First-principles data

formula  symmetry  theory  result  experiment
SrPb5S6  C2/m  r2SCAN+rVV10 shifted to the HSE06 gap  index of refraction at 589 nm along a principal axis tilted 35° from a 4.00; refractive index for 589 nm light polarised parallel to the b-axis 4.01; principal index of refraction at λ = 589 nm with vibration direction 16° from c 4.10  -
K2VF5  #71  r2SCAN+U shifted to the HSE06 gap  refractive index for 589 nm light polarised parallel to the a-axis 1.41; refractive index for 589 nm light polarised parallel to the b-axis 1.44; refractive index nc at 589 nm 1.45  -
SrLaSbTe  R3m  r2SCAN+rVV10 shifted to the HSE06 gap  no(589 nm) 3.56; refractive index nc at 589 nm 3.44  -
Na6MnO4  #186  r2SCAN+U shifted to the HSE06 gap  no(589 nm) 1.90; refractive index nc at 589 nm 1.84  -
KSmSeS  #160  r2SCAN+rVV10 shifted to the HSE06 gap  no(589 nm) 2.42; refractive index nc at 589 nm 2.25  -
ZnNiMoO(PO4)2  Pnma  r2SCAN+U shifted to the HSE06 gap  refractive index for 589 nm light polarised parallel to the a-axis 1.94; refractive index for 589 nm light polarised parallel to the b-axis 1.92; refractive index nc at 589 nm 1.96  -
Sr2ScMoO6  #14  r2SCAN+U shifted to the HSE06 gap  refractive index at 589 nm normal to the ab plane 1.27; refractive index for 589 nm light polarised parallel to the b-axis 1.75; refractive index for 589 nm light polarised parallel to the a-axis 1.78  -
Ba3Sn2P4  #14  r2SCAN+rVV10 shifted to the HSE06 gap  index of refraction at 589 nm along a principal axis tilted 10° from a 3.75; refractive index for 589 nm light polarised parallel to the b-axis 3.88; refractive index (589 nm, nearly ⊥ ab plane) 3.94  -
Sb2O2S  P21/m  r2SCAN+rVV10 shifted to the HSE06 gap  index of refraction at 589 nm along a principal axis tilted 3° from a 2.26; refractive index (589 nm, nearly ⊥ ab plane) 2.56; refractive index for 589 nm light polarised parallel to the b-axis 2.74  -
Tb3CrSe6  #58  r2SCAN shifted to the HSE06 gap  refractive index for 589 nm light polarised parallel to the a-axis 3.35; refractive index for 589 nm light polarised parallel to the b-axis 3.46; refractive index nc at 589 nm 3.58  -
BaLa2F8  #12  r2SCAN shifted to the HSE06 gap  refractive index for 589 nm light polarised parallel to the b-axis 1.55; principal index of refraction at λ = 589 nm with vibration direction 17° from c 1.56; index of refraction at 589 nm along a principal axis tilted 31° from a 1.57  -
RhTeI  #11  r2SCAN+rVV10 shifted to the HSE06 gap  principal index of refraction at λ = 589 nm with vibration direction 10° from c 3.32; index of refraction at 589 nm along a principal axis tilted 12° from a 4.69; refractive index for 589 nm light polarised parallel to the b-axis 4.86  -
LiTlMgF6  #102  r2SCAN shifted to the HSE06 gap  no(589 nm) 1.52; refractive index nc at 589 nm 1.56  -
TlBiMgBr6  #163  r2SCAN+rVV10 shifted to the HSE06 gap  no(589 nm) 2.20; refractive index nc at 589 nm 2.16  -
RbMn2PuCl8  #155  r2SCAN+U+rVV10 shifted to the HSE06 gap  no(589 nm) 1.69; refractive index nc at 589 nm 1.72  -
Li2Sc2ZrS6  #12  r2SCAN shifted to the HSE06 gap  refractive index at 589 nm normal to the ab plane 2.55; refractive index for 589 nm light polarised parallel to the a-axis 2.86; refractive index for 589 nm light polarised parallel to the b-axis 2.88  -
Rb2SiTeSe2  C2/m  r2SCAN+rVV10 shifted to the HSE06 gap  refractive index for 589 nm light polarised parallel to the b-axis 2.06; refractive index at 589 nm nearly normal to the bc plane 2.20; principal index of refraction at λ = 589 nm with vibration direction 6° from c 2.33  -
Cs3Bi2Cl9  P-3m1  r2SCAN shifted to the HSE06 gap+SOC  no(589 nm) 2.06; refractive index nc at 589 nm 2.07  -
V3SIBr6  #8  r2SCAN+U+rVV10 shifted to the HSE06 gap  principal index of refraction at λ = 589 nm with vibration direction 37° from c 2.31; index of refraction at 589 nm along a principal axis tilted 38° from a 2.64; refractive index for 589 nm light polarised parallel to the b-axis 2.98  -
TlClO4  #62  r2SCAN shifted to the HSE06 gap  refractive index for 589 nm light polarised parallel to the a-axis 1.76; refractive index for 589 nm light polarised parallel to the b-axis 1.75; refractive index nc at 589 nm 1.76  refractive index 1.6427 (at 589 nm, least principal value)
Ba2AgCuSe2F2  #115  r2SCAN shifted to the HSE06 gap  no(589 nm) 2.49; refractive index nc at 589 nm 2.33  -
Rb6AuH2Cl3  #12  r2SCAN+rVV10 shifted to the HSE06 gap  index of refraction at 589 nm along a principal axis tilted 37° from a 1.70; principal index of refraction at λ = 589 nm with vibration direction 50° from c 1.72; refractive index for 589 nm light polarised parallel to the b-axis 1.73  -
Na2In2SeS3  C2  r2SCAN+rVV10 shifted to the HSE06 gap  index of refraction at 589 nm along a principal axis tilted 18° from a 2.21; refractive index for 589 nm light polarised parallel to the b-axis 2.28; principal index of refraction at λ = 589 nm with vibration direction 16° from c 2.28  -
C20H22CuN4O8  #2  r2SCAN+rVV10 shifted to the HSE06 gap  principal refractive index at 589 nm (3° from b) 1.54; index of refraction at 589 nm along a principal axis tilted 24° from a 1.84; principal index of refraction at λ = 589 nm with vibration direction 27° from c 2.07  -